First-principles data

With HSE, we obtain for the neutral Mg vacancy (VMg) (site 5 of 5) in Mg14AgIn (P4/mmm, tetragonal) (supercell of 32 atoms) a density of states N(E) averaged over approximately EF ± 0.4 eV of 0.388 states/eV per atom.

Calculations on AgPt3Au4Al8 (P1) with MS1 yield a density of states N(E) averaged over approximately EF ± 0.4 eV of 0.199 states/eV per atom.

With optB88-vdW, we obtain for Sc2Pt9Zn (P4/mmm, tetragonal) a density of states N(E) averaged over approximately EF ± 0.4 eV of 0.674 states/eV per atom.

Calculations on Y8PtSe3S4 (R-3m, rhombohedral) with DFT-LDA yield a density of states N(E) averaged over approximately EF ± 0.4 eV of 0.493 states/eV per atom.

With r²SCAN, we obtain for a substitutional Pt impurity at the Ru site (PtRu) in YRuIn3 (Pm-3m, cubic) (1 out of 6) a density of states N(E) averaged over approximately EF ± 0.4 eV of 0.410 states/eV per atom.

Calculations on MgPt7 (Fm-3m) with LAK yield a density of states N(E) averaged over approximately EF ± 0.4 eV of 1.031 states/eV per atom.

Calculations on MoRuCoSi3 (R3m, rhombohedral) with r²SCAN+rVV10 yield a density of states N(E) averaged over approximately EF ± 0.4 eV of 0.333 states/eV per atom.

With GGA-PBEsol, we obtain for UCuO4 (P21/c) a density of states N(E) averaged over approximately EF ± 0.4 eV of 0.397 states/eV per atom.

Calculations on Ni2ZnAl2 (P-3m1) with SCAN yield a density of states N(E) averaged over approximately EF ± 0.4 eV of 0.413 states/eV per atom.

Calculations on a neutral Pd antisite on the Ga site (PdGa) in ScPd2AgGa2 (P-3m1, trigonal) (supercell of 36 atoms) with r²SCAN yield a density of states N(E) averaged over approximately EF ± 0.4 eV of 0.411 states/eV per atom.

Calculations on a substitutional Ge impurity at the Sn site (GeSn) (site 3 of 3) in Mg6Sn5Bi (C2/m, monoclinic) (1 out of 10) with DFT-LDA yield a density of states N(E) averaged over approximately EF ± 0.4 eV of 0.410 states/eV per atom.

With HISS, we obtain for the neutral S vacancy (VS) in LaCu2Bi2S2O4 (I4/mmm, tetragonal) (supercell of 33 atoms) a density of states N(E) averaged over approximately EF ± 0.4 eV of 0.141 states/eV per atom.

Calculations on neutral N at an interstitial site (N_i) in Hf2AgZn2 (P4/mbm, tetragonal) (supercell of 30 atoms) with HSE yield a density of states N(E) averaged over approximately EF ± 0.4 eV of 0.403 states/eV per atom.

Calculations on a substitutional Cd impurity at the Pd site (CdPd) (site 2 of 3) in Ba2Pd4SbBi3 (C222, orthorhombic) (1 out of 12) with AM05 yield a density of states N(E) averaged over approximately EF ± 0.4 eV of 0.468 states/eV per atom.

Calculations on Hf3TaSe8 (P-3m1, trigonal) with r²SCAN+D3(BJ) yield a density of states N(E) averaged over approximately EF ± 0.4 eV of 0.235 states/eV per atom.

Calculations on Y3Si2 (P4/mbm, tetragonal) with HSE yield a density of states N(E) averaged over approximately EF ± 0.4 eV of 0.625 states/eV per atom.